DFT results

Formula, Symmetry, Functional, Result
Ti2NbAlB8, P6/mmm, DFT-r2SCAN, 3d-projected local density of states at the Fermi level per eV per titanium atom 0.65; 4d-projected local density of states at the Fermi level per eV per niobium atom 0.65; 3p-projected local density of states at the Fermi level per eV per aluminum atom 0.020; 2p-projected local density of states at the Fermi level per eV per boron atom 0.070
Cr2Ni9As, P-1, DFT-r2SCAN, 3d-projected local density of states at the Fermi level per eV per chromium atom 1.06; 3d-projected local density of states at the Fermi level per eV per nickel atom 1.08; 4s-projected local density of states at the Fermi level per eV per arsenic atom 0.085; 4p-projected local density of states at the Fermi level per eV per arsenic atom 0.23
MgAg2Ga, Fm-3m, DFT-r2SCAN, 4d-projected local density of states at the Fermi level per eV per silver atom 0.037; 4s-projected local density of states at the Fermi level per eV per gallium atom 0.074; 4p-projected local density of states at the Fermi level per eV per gallium atom 0.44
Sc2ZnSi2, C2/m, DFT-r2SCAN, 3d-projected local density of states at the Fermi level per eV per scandium atom 0.85; 3d-projected local density of states at the Fermi level per eV per zinc atom 0.019; 3p-projected local density of states at the Fermi level per eV per silicon atom 0.20
Sr3MgZn, Cmcm, DFT-r2SCAN, 4d-projected local density of states at the Fermi level per eV per strontium atom 0.90; 3d-projected local density of states at the Fermi level per eV per zinc atom 0.004
C32H16CuF12N8Sb2, P-1, r²SCAN+rVV10, 2p-projected local density of states at the Fermi level per eV per fluorine atom 0.001
Ag6PdF12, R-3, DFT-r2SCAN, 4d-projected local density of states at the Fermi level per eV per silver atom 0.86; 4d-projected local density of states at the Fermi level per eV per palladium atom 0.21; 2p-projected local density of states at the Fermi level per eV per fluorine atom 0.19
La4Ni3Bi8, P-4m2, r²SCAN+rVV10, 5d-projected local density of states at the Fermi level per eV per lanthanum atom 0.52; 4f-projected local density of states at the Fermi level per eV per lanthanum atom 0.11; 3d-projected local density of states at the Fermi level per eV per nickel atom 0.93; 6s-projected local density of states at the Fermi level per eV per bismuth atom 0.022; 6p-projected local density of states at the Fermi level per eV per bismuth atom 0.44